First-principles data

r²SCAN gives dissolved Ni in MoN (Pnma) (rich limits set by the pure elements or spontaneous vacancies, ignoring other compounds) (remark: not checked against measurements; the perfect host can distort, which makes this less sure; this route is in doubt) an equilibrium activation energy of diffusion as an interstitial, from its most stable site (Mo-rich) of 5.57 eV and an equilibrium activation energy of diffusion as an interstitial, from its most stable site (N-rich) of 6.60 eV.